Tl2GaGe2Si2BO12 [I-4], (1 0 1) facet by r2SCAN => surface energy γ 0.96 J/m^2
ZnBeO2 [P41212], wavelength: 193, thickness: 1200, diameter: 40, bias: 3, gap: HSE06, bands: semilocal by HSE06, without spin-orbit coupling => computed photodiode band gap 4.62 eV
WBO3 [R-3c], double counting: following, kelvin: 600 by r2SCAN+DMFT at 600 K, paramagnetic => largest screened local moment along one axis from paramagnetic DMFT 2.83 μ_B, largest unscreened (instantaneous) local moment along one axis within DMFT 2.96 μ_B
BiCuTe2 [R3m], temperature: 300, bands: hse06 by Boltzmann transport with scattering in proportion to the density of states (r2SCAN's bands fitted to HSE06's, with spin-orbit coupling) => thermopower of the undoped material at 300 K with DOS-proportional scattering -90 uV/K
cristobalite-type BAsO4 [I-4] by r2SCAN, from the elastic constants => polycrystalline longitudinal sound velocity 5.77 km/s, polycrystalline shear wave velocity vs 3.60 km/s, Debye temperature (TD) derived from the elastic tensor 524 K
Mg3Sb2 [I-42d], temperature: 300, bands: hse06, carriers: electrons, doping: 19 by AMSET without the carriers' screening of phonons (r2SCAN's bands fitted to HSE06's, with spin-orbit coupling) => electron mobility at 300 K (AMSET) 132 cm2/V·s, μe (AMSET, 300 K, second-best axis) 156 cm2/V·s, Fröhlich scattering fraction for electrons in the impurity-free crystal at 300 K 97 %, Fröhlich scattering rate for electrons in the pristine material at 300 K 35.7 per ps, electron drift mobility μ computed using AMSET at a carrier density of 10¹⁹ cm⁻³ and 300 K 77 cm2/V·s, electron conductivity σn at 300 K (10¹⁹ electrons/cm³, AMSET) 123 S/cm [experiment: Mg3Sb2 (P-3m1): electron mobility = 20 cm²/(V s) (298 K)]
CoNiBe2 [Pmc21], (1 0 2) facet by r2SCAN => surface energy γ 2.34 J/m^2
Cs2HgZn2SnTe6 [C2/c], temperature: 300 by Boltzmann equation in r2SCAN+rVV10 => directionally averaged lattice thermal conductivity κL at 300 K from the r2SCAN phonon BTE 0.33 W/m-K, minimum over directions of the lattice thermal conductivity κl at 300 K from r2SCAN Boltzmann transport 0.23 W/m-K, lattice thermal conductivity anisotropy ratio κ_max/κ_min at 300 K (BTE, r2SCAN) 1.68, mode-averaged phonon linewidth normalized by frequency at 300 K in r2SCAN with van der Waals corrections 4.1 %, off-diagonal share of the phonon thermal conductivity at 300 K (r2SCAN including dispersion interactions) 39 %
Ta5S8 [P63/mmc] by r2SCAN => magnetization M 0.09 Bohr magnetons per atom
Cs2I4O11 [P21], temperature: 300 by Boltzmann equation in the hybrid HSE06 => directionally averaged HSE06 κL at 300 K 0.56 W/m-K, κL along the lowest-κ direction at 300 K (HSE06, BTE) 0.44 W/m-K, anisotropy factor κ_lat(max)/κ_lat(min) at T = 300 K from the BTE with the HSE06 hybrid functional 1.66, average phonon linewidth as a percentage of frequency at 300 K from a BTE calculation at the HSE06 level 6.02 %, wave-like tunneling fraction of κL at 300 K from the Boltzmann transport equation with HSE06 45.66 %
NaSc2O3 [P-3m1], spin-orbit: if heavy by anisotropic Eliashberg theory in r2SCAN => anisotropic Migdal–Eliashberg critical temperature Tc (r²SCAN, SOC-corrected where applicable) 13.2 K
Sr7Mn4O15 [I4/mmm] by Boltzmann equation in r2SCAN+U => wave-like tunneling fraction of the lattice thermal conductivity at 300 K from the Boltzmann transport equation with r2SCAN+U 8.69 %, mean phonon Γ/ω (r2SCAN+U, 300 K) 2.4 %
KMn4O8 [Cm] by r2SCAN => maximum local magnetic moment 3.11 μ_B, μ_0M_s 0.08 T, energy advantage of parallel spin alignment over the best alternative arrangement -27 meV per magnetic atom
ScHf2Pt3SnGeBi [Imm2] by HSE06 => computed energy band gap 0.97 eV
FeNi7 [Fm-3m] by PBEsol => phonon-limited electrical resistivity at 300 K in the lowest-resistivity direction 2.03 uOhm cm, average transport spin polarization P (phonon scattering only) 87 %, magnitude of the mean spin polarization P of the phonon-limited conductivity 87 %, max. current spin polarization P_max over all directions (e–ph scattering only) 87 %
CuFe2Se3 [Pnma] by r2SCAN => cell volume per atom 21.4 A^3/atom
NbAs [I41md] by r2SCAN => hyperbolic bandwidth 0.00 eV, chroma √(a*² + b*²) 3, L* 75, colour coordinate a* 2, b* value 2, flat-surface absorptance averaged over the solar spectrum 49 %
Ru4BeSi2 [Pnma] by r2SCAN => cell volume per atom 12.2 A^3/atom
Be2Si5N8 [P-42m] by r2SCAN => ρ 3.30 g/cm^3, formation energy ΔEcp relative to the most competing phases 109 meV per atom, cohesive energy Ec 5.85 eV atom⁻¹
YCu4Zn [P-6m2], spin-orbit: if heavy by r2SCAN => phonon-limited electrical resistivity at 300 K in the lowest-resistivity direction 12.28 uOhm cm, ρ_max/ρ_min over crystal directions 1.65, electrical resistivity due to phonon scattering at 77 K in the Ziman approximation, using r2SCAN with any correction for spin-orbit interaction 3.17 uOhm cm, phonon-limited TCR at 300 K (r2SCAN, including any SOC correction) 0.350 % per K, τ_Drude (300 K, r2SCAN, SOC-corrected where applicable) 8.3 fs, Drude plasma energy at the r2SCAN level, with any correction for the spin-orbit interaction 5.95 eV
Ba6Ag2Zn [Fmmm], (0 1 0) facet by r2SCAN+rVV10 => WF 2.86 eV
Na2TiSe3 [C2/m] by r2SCAN+rVV10 => cell volume per atom 22.0 A^3/atom
CaBi4Nb2O11Te [Pmc21], (1 0 0) facet by r2SCAN => surface energy γ 0.41 J/m^2
Mg6Au3Sn [P4/mmm], (1 1 1) facet by PBEsol (remark: perhaps lowered by a distortion) => surface energy γ 0.82 J/m^2
Tl4CaTe7 [P4/mbm], spin-paired calculation by r2SCAN+rVV10 => computed Eg^dir 0.35 eV
Ca6CuSn2N [Fm-3m], temperature: 600, doping: 19 by scattering in proportion to the density of states in r2SCAN with spin-orbit coupling => Seebeck coefficient α at 600 K for 10¹⁹ cm⁻³ electron doping with relaxation time τ ∝ 1/DOS -309 uV/K, thermoelectric power for 10¹⁹ holes/cm³ at 600 K in the DOS scattering model 470 uV/K
Ba7HfZr6O21 [R-3] by r2SCAN => bulk modulus B 165 GPa
HfGeBr4Cl2 [P1], (1 -2 2) facet by r2SCAN => surface energy γ 0.10 J/m^2
LiCrO2 [Pnma], (1 0 1) facet by r2SCAN+rVV10 => surface energy γ 1.40 J/m^2
MnGeTe2 [R-3m] by r2SCAN => ρ 6.16 g/cm^3, cohesive energy Ec 3.15 eV atom⁻¹
Cu2SiTe3 [Cc], temperature: 600, bands: hse06, carriers: electrons, doping: 19 by r2SCAN's bands fitted to HSE06's (with spin-orbit coupling) => band-gap energy of the bands employed, from HSE06 with spin-orbit coupling (SOC) 0.67 eV
Ba6IrAu [Fdd2] by r2SCAN => enthalpy of formation -0.36 eV atom⁻¹